Calculated properties

Calculations on the H_i–In_Hf center in monoclinic hafnium oxide (space group P2_1/c, No. 14) (charge -1, spin 1/2, about C1 symmetry, nucleus: Hf with 7 O at 2.04 to 2.24 Å, 3.54 Å from the atom with the most spin) with DD-PBE0 on HSE06 geometries (remark: hardly checked against measurements for such a metal; this charge is never the stable one; the orbital term is left out, and may be large; the isotropic part lacks core polarization) yield a ¹⁷⁷Hf isotropic hyperfine parameter a_iso of 12.9 MHz and an axial part (A∥ − A_iso)/2 of the ¹⁷⁷Hf hyperfine tensor of -0.38 MHz.